crystal; space group; case; method; remark; result; experiment
monoclinic Br2CdClRb; P21/m; -; r2SCAN+D3(BJ)-ATM; -; cell volume per atom 32 Å3/atom; -
AgCu2PS4; Pmn21; -; DFT-PBEsol; -; lowest optical phonon frequency at Γ (imaginary shown as negative) 40.76 cm⁻¹; -
rhombohedral lithium gold bismuth chloride LiAu2BiCl6; R-3; -; r2SCAN+D4; -; effective mass of electrons 0.59 m₀; -
orthorhombic cesium rubidium silver fluoride CsRb2AgF4; Imm2; -; PBE0; -; theoretical band gap 4.8 eV; -
rhombohedral strontium telluride Sr4Te3; R-3m; +2% [11-20] uniaxial strain; DFT (r2SCAN); -; cell volume per atom 42 Å3/atom; -
Ba2PdCuP2; Amm2; -; DFT (LDA); -; cell volume per atom 23 Å3/atom; -
ferroelectric LiNbO3; R3c; -; evGW@r2SCAN; -; theoretical minimum direct band gap 6.025 eV; smallest direct gap 4.0 eV (single crystal, 298 K, direct transition)
TiW2NbSi4; Pmm2; -; PET-OMat-S (machine-learned potential); -; lowest optical phonon frequency at Γ (imaginary shown as negative) 76.87 cm⁻¹; -
monoclinic Ag3C3N3S2Te; Cm; -; DFT-PBEsol; doubtful: it relaxed to a cell whose proportions differ from the given one's by over 8%; heat of formation 0.3 eV per atom; -
tetragonal Ba3Cu2O5S2Sc2; I4/mmm; -; MACE-MPA-0 (machine-learned potential); -; cell volume per atom 17 Å3/atom; -
monoclinic Br2ClHRb4; P2/m; -3% [001] uniaxial strain; CHGNet 0.3.0+D3(BJ) (machine-learned potential); -; cell volume per atom 37 Å3/atom; -
CuAgMnSiTe4; I-4; on the lattice of CuAgHgSiTe4; hybrid DFT (HSE06); -; maximum site-projected spin moment 4.675 Bohr magnetons; -